Cs2PtBr4 (P4/mmm); r2SCAN+rVV10; shear modulus 7.0 GPa; Young's modulus 17.4 GPa; Poisson ratio 0.25; density 4.59 g/cm³; hydrostatic bulk modulus 11.4 GPa; universal anisotropy index 0.56
Ga3Pt2RhSc3 (P-62m); r2SCAN; states at the Fermi level per eV per atom of its element (Sc 3d) 0.79; states at the Fermi level per eV per atom of its element (Rh 4d) 0.67; states at the Fermi level per eV per atom of its element (Pt 5d) 0.17; states at the Fermi level per eV per atom of its element (Ga 4s) 0.024; states at the Fermi level per eV per atom of its element (Ga 4p) 0.68
UScCsSe5 (Cmcm); r2SCAN+rVV10; distance to the next valence band of its spin 0.00 eV
LaMgAu2Ga (I-4m2); r2SCAN; permittivity at 633 nm (ε1) -7.3; permittivity at 633 nm (ε2) 13
VInZnCl6 (C2); r2SCAN+U+rVV10; net moment 0.2 μB/atom
Ba2TlO3Br (P4/nmm); r2SCAN shifted to the HSE06 gap; refractive index at 589 nm (across c) 2.29; refractive index at 589 nm (along c) 2.27
PtNiBiO6 (P42nm); HSE06; sizes of the largest moments within atomic spheres (Ni) 1.72 μB; sizes of the largest moments within atomic spheres (Pt) 0.33 μB; sizes of the largest moments within atomic spheres (O) 0.21 μB
Sr2CoRuO6 (C2/m), 99Ru Mössbauer spectrum; r2SCAN; isomer shift against Ru metal (Ru) 0.04 mm/s; quadrupole coupling (Ru) 0.45 mm/s; field gradient Vzz (Ru) 5.77 ×10²¹ V/m²; field gradient's asymmetry (Ru) 0.29
RbCe2SbS8 (Cm); r2SCAN+rVV10; calculated least direct gap 1.11 eV; calculated band gap with spin-orbit coupling 0.96 eV
SnSc2 (Pnma); r2SCAN; net spin moment (with spin-orbit coupling) 0.08 μB per formula unit
W2EuTlO8 (C2/c); r2SCAN; energy of formation -2.4 eV/atom
Ca3Sn4 (Immm); r2SCAN; calculated band gap with spin-orbit coupling 0.00 eV